Simulation summary

Rb3TlOs2O8 (space group P-3m1) | r2SCAN meta-GGA | volume 20 Å3/atom
La2Cu5Al5 (space group Pmmm) | r2SCAN meta-GGA | L* 81 | a* coordinate in CIELAB color space 0.00 | CIELAB yellow-blue coordinate b* 0.00 | chroma C* 1